{"formula": "LaY", "sg": "R3m", "case": "neutral La vacancy (site 2 of 3), 24-atom host supercell", "xc": "r2SCAN meta-GGA", "density of states N(E) averaged over approximately EF ± 0.4 eV [states/eV per atom]": 1.516}
{"formula": "rhombohedral Bi2Se3", "sg": "R-3m", "case": "nanosheet, 1L", "xc": "DFT-LDA", "electron effective mass [m_0]": 0.10}
{"formula": "ordered Hf0.75Ti0.25S2", "sg": "P2/m", "case": "neutral Hf vacancy (site 3 of 3), 24-atom host supercell", "xc": "r²SCAN+D3(BJ)", "remark": "doubtful: the moment doesn't fit the electron count, so bands are partly filled on this k-mesh", "net magnetic moment of the simulation cell (spin only) [μ_B]": 3.778, "largest on-site spin moment [μ_B]": 0.401}
{"formula": "(010) IrPtSi2 surface", "sg": "Pmc21", "case": "18.1 Å slab", "xc": "rev-vdW-DF2", "density of states N(E) averaged over approximately EF ± 0.2 eV [states/eV per atom]": 0.175}
{"formula": "clausthalite (PbSe)", "case": "(110) slab, 13.2 Å slab", "xc": "rSCAN", "remark": "doubtful: it includes the strain energy of another functional's geometry", "E_surf [J/m2]": 0.4}
{"formula": "NaLaO2", "case": "(110) film, about 8 Å thick, with Sm for the outermost La", "xc": "r2SCAN meta-GGA", "magnetic moment per atom [μ_B/atom]": 0.5}
{"formula": "BaSrTi2O6", "sg": "P4mm", "case": "substitutional In impurity at the Ti site (site 1 of 2), site fraction 1/8", "xc": "RPBE", "remark": "doubtful", "net magnetic moment of the simulation cell (spin only) [μ_B]": 0.005, "largest on-site spin moment [μ_B]": 0.000}
{"formula": "ordered Mg0.5Zn0.5Ag3", "sg": "P4/mmm", "case": "substitutional Cd impurity at the Mg site, site fraction 1/4", "xc": "r2SCAN meta-GGA", "substitution energy E_sub [eV]": 0.4}
{"formula": "(100) TiAu2 surface", "sg": "I4/mmm", "case": "6.8 Å slab", "xc": "DFT (PBEsol)", "mean nearest-neighbour distance [angstrom]": 2.691, "film thickness t from the outermost nuclear positions [angstrom]": 5.005, "minimum interatomic distance [angstrom]": 2.682}
{"formula": "corundum (Al2O3)", "lab value": "formation enthalpy = -399 kcal/mol (α, 298 K)", "xc": "DFT (PBEsol)", "remark": "doubtful: it includes the strain energy of another functional's geometry", "formation energy from the elements [eV per atom]": -3.1}
{"formula": "beta-InSe", "case": "nanosheet, 3L", "xc": "rVV10", "valence band maximum below the vacuum level [eV]": 5.6}
{"formula": "ordered WS1.5Se0.5", "sg": "P-3m1", "xc": "GFN1-xTB (tight binding)", "calculated largest Eg near the Fermi energy [eV]": 1.225, "calculated energy of the lowest unoccupied state relative to the highest occupied state [eV]": 1.225}
{"formula": "TaSnS3Se", "sg": "Pm", "case": "sheet, 2 layers", "xc": "rev-vdW-DF2", "calculated energy band gap [eV]": 0.0}
{"formula": "(110) YHg surface", "sg": "Pm-3m", "case": "13.0 Å slab", "xc": "r2SCAN meta-GGA", "remark": "doubtful", "density of states N(E) averaged over approximately EF ± 0.2 eV [states/eV per atom]": 0.700}
{"formula": "GaAlAsSb", "sg": "P3m1", "case": "substitutional Cd impurity at the Al site, site fraction 1/9", "xc": "DFT-LDA", "remark": "doubtful", "net magnetic moment of the simulation cell (spin only) [μ_B]": 0.000, "largest on-site spin moment [μ_B]": 0.000}
{"formula": "(10-10) MnNiS2 surface", "sg": "R-3m", "case": "5.8 Å slab", "xc": "DFT-LDA", "remark": "doubtful", "magnetic moment per atom [μ_B/atom]": 0.3}